{"compound": "BHf4P3", "space_group": "Pm-3m", "method": "DFT-r2SCAN", "Voigt-Reuss-Hill Poisson ratio ν_VRH": 0.246, "longitudinal sound speed in the polycrystalline material [km s⁻¹]": 5.401, "v_t (polycrystal) [km s⁻¹]": 3.135, "Debye temperature (elastic) [K]": 403.6}
{"compound": "titanium gallium carbide Ti3GaC", "space_group": "Pm-3m", "method": "DFT-PBEsol", "Voigt-Reuss-Hill Poisson ratio ν_VRH": 0.237, "longitudinal sound speed in the polycrystalline material [km s⁻¹]": 7.575, "v_t (polycrystal) [km s⁻¹]": 4.447, "Debye temperature (elastic) [K]": 609.5}
{"compound": "indium palladium boride In2Pd6B", "space_group": "Fm-3m", "method": "DFT-PBEsol", "Voigt-Reuss-Hill Poisson ratio ν_VRH": 0.397, "longitudinal sound speed in the polycrystalline material [km s⁻¹]": 4.554, "v_t (polycrystal) [km s⁻¹]": 1.885, "Debye temperature (elastic) [K]": 258.5}
{"compound": "VFeCoPd intermetallic", "space_group": "Pmmm", "method": "DFT-PBEsol", "remark": "doubtful", "Voigt-Reuss-Hill Poisson ratio ν_VRH": 0.252, "longitudinal sound speed in the polycrystalline material [km s⁻¹]": 6.406, "v_t (polycrystal) [km s⁻¹]": 3.688, "Debye temperature (elastic) [K]": 532.1}
{"compound": "Mo4CoRh intermetallic", "space_group": "F-43m", "system": "cell parameters taken from Cr4CoRh", "method": "DFT-r2SCAN", "Voigt-Reuss-Hill Poisson ratio ν_VRH": 0.372, "longitudinal sound speed in the polycrystalline material [km s⁻¹]": 8.245, "v_t (polycrystal) [km s⁻¹]": 3.719, "Debye temperature (elastic) [K]": 550.1}
{"compound": "Br6GeSr", "space_group": "Fm-3m", "method": "DFT-HSE06", "Voigt-Reuss-Hill Poisson ratio ν_VRH": 0.362}
{"compound": "Cr3Mo5", "space_group": "Im-3m", "method": "DFT-r2SCAN", "Voigt-Reuss-Hill Poisson ratio ν_VRH": 0.302, "longitudinal sound speed in the polycrystalline material [km s⁻¹]": 6.836, "v_t (polycrystal) [km s⁻¹]": 3.639, "Debye temperature (elastic) [K]": 500.7}
{"compound": "Ti3Mo5 intermetallic", "space_group": "Im-3m", "system": "cell parameters taken from V3Mo5", "method": "DFT-PBEsol", "Voigt-Reuss-Hill Poisson ratio ν_VRH": 0.423, "longitudinal sound speed in the polycrystalline material [km s⁻¹]": 5.952, "v_t (polycrystal) [km s⁻¹]": 2.173, "Debye temperature (elastic) [K]": 302.1}
{"compound": "TiPd7 intermetallic", "space_group": "Fm-3m", "system": "at 3 gigapascals", "method": "DFT-PBEsol", "Voigt-Reuss-Hill Poisson ratio ν_VRH": 0.342, "longitudinal sound speed in the polycrystalline material [km s⁻¹]": 5.331, "v_t (polycrystal) [km s⁻¹]": 2.612, "Debye temperature (elastic) [K]": 359.3}
{"compound": "Cr3Sn intermetallic", "space_group": "Pm-3n", "method": "DFT-PBEsol", "Voigt-Reuss-Hill Poisson ratio ν_VRH": 0.305, "longitudinal sound speed in the polycrystalline material [km s⁻¹]": 6.357, "v_t (polycrystal) [km s⁻¹]": 3.369, "Debye temperature (elastic) [K]": 473.7}
{"compound": "ZnIn2", "space_group": "Fm-3m", "method": "DFT-HSE06", "Voigt-Reuss-Hill Poisson ratio ν_VRH": 0.356, "longitudinal sound speed in the polycrystalline material [km s⁻¹]": 3.018, "v_t (polycrystal) [km s⁻¹]": 1.427, "Debye temperature (elastic) [K]": 165.8}
{"compound": "SrPd5 intermetallic", "space_group": "F-43m", "method": "HISS", "Voigt-Reuss-Hill Poisson ratio ν_VRH": 0.361, "longitudinal sound speed in the polycrystalline material [km s⁻¹]": 4.005, "v_t (polycrystal) [km s⁻¹]": 1.869, "Debye temperature (elastic) [K]": 238.5}
{"compound": "zirconium germanide Zr3Ge", "space_group": "Pm-3n", "method": "DFT-PBEsol", "Voigt-Reuss-Hill Poisson ratio ν_VRH": 0.326, "longitudinal sound speed in the polycrystalline material [km s⁻¹]": 4.906, "v_t (polycrystal) [km s⁻¹]": 2.492, "Debye temperature (elastic) [K]": 307.4}
{"compound": "lutetium gallium nitride Lu6Ga2N", "space_group": "Fm-3m", "method": "DFT-PBEsol", "Voigt-Reuss-Hill Poisson ratio ν_VRH": 0.232, "longitudinal sound speed in the polycrystalline material [km s⁻¹]": 3.644, "v_t (polycrystal) [km s⁻¹]": 2.152, "Debye temperature (elastic) [K]": 257.4}
{"compound": "sodium lanthanum tantalum oxide NaLaTa2O6", "space_group": "Fm-3m", "method": "DFT-PBEsol", "Voigt-Reuss-Hill Poisson ratio ν_VRH": 0.344, "longitudinal sound speed in the polycrystalline material [km s⁻¹]": 6.177, "v_t (polycrystal) [km s⁻¹]": 3.012, "Debye temperature (elastic) [K]": 431.5}
{"compound": "B1 indium mononitride", "method": "DFT-r2SCAN", "Voigt-Reuss-Hill Poisson ratio ν_VRH": 0.254, "longitudinal sound speed in the polycrystalline material [km s⁻¹]": 6.266, "v_t (polycrystal) [km s⁻¹]": 3.599, "Debye temperature (elastic) [K]": 510.5, "measured": "InN (P63mc): Debye temperature = 660 K (298 K)"}
{"compound": "V6PtAl intermetallic", "space_group": "Pm-3", "method": "DFT-PBEsol", "Voigt-Reuss-Hill Poisson ratio ν_VRH": 0.297, "longitudinal sound speed in the polycrystalline material [km s⁻¹]": 6.443, "v_t (polycrystal) [km s⁻¹]": 3.459, "Debye temperature (elastic) [K]": 484.3}
{"compound": "calcium platinum silicide CaPt3Si2", "space_group": "P6/mmm", "method": "DFT-PBEsol", "Voigt-Reuss-Hill Poisson ratio ν_VRH": 0.333, "longitudinal sound speed in the polycrystalline material [km s⁻¹]": 4.717, "v_t (polycrystal) [km s⁻¹]": 2.361, "Debye temperature (elastic) [K]": 308.3}
{"compound": "cesium tungsten iodide Cs2WI6", "space_group": "Fm-3m", "method": "DFT-PBEsol", "Voigt-Reuss-Hill Poisson ratio ν_VRH": 0.279, "longitudinal sound speed in the polycrystalline material [km s⁻¹]": 1.948, "v_t (polycrystal) [km s⁻¹]": 1.078, "Debye temperature (elastic) [K]": 105.1}
{"compound": "titanium(IV) telluride (TiTe2)", "space_group": "Pa-3", "method": "r2SCAN+D3(BJ)", "Voigt-Reuss-Hill Poisson ratio ν_VRH": 0.250, "longitudinal sound speed in the polycrystalline material [km s⁻¹]": 4.124, "v_t (polycrystal) [km s⁻¹]": 2.381, "Debye temperature (elastic) [K]": 262.2}
{"compound": "Ca2Ta2O7", "space_group": "Fd-3m", "method": "vdW-DF2", "Voigt-Reuss-Hill Poisson ratio ν_VRH": 0.230, "longitudinal sound speed in the polycrystalline material [km s⁻¹]": 6.676, "v_t (polycrystal) [km s⁻¹]": 3.954, "Debye temperature (elastic) [K]": 544.4}
{"compound": "LiTiRhSn", "space_group": "F-43m", "method": "DFT-r2SCAN", "Voigt-Reuss-Hill Poisson ratio ν_VRH": 0.296, "longitudinal sound speed in the polycrystalline material [km s⁻¹]": 5.505, "v_t (polycrystal) [km s⁻¹]": 2.961, "Debye temperature (elastic) [K]": 395.5}
{"compound": "LiVPtCd", "space_group": "F-43m", "method": "DFT-PBEsol", "Voigt-Reuss-Hill Poisson ratio ν_VRH": 0.345, "longitudinal sound speed in the polycrystalline material [km s⁻¹]": 4.493, "v_t (polycrystal) [km s⁻¹]": 2.183, "Debye temperature (elastic) [K]": 298.3}
{"compound": "alpha-cristobalite GeO2", "space_group": "P41212", "method": "DFT-r2SCAN", "remark": "doubtful: two programs disagree under PBEsol", "Voigt-Reuss-Hill Poisson ratio ν_VRH": 0.056, "measured": "GeO2 (amorphous): Poisson's ratio = 0.192"}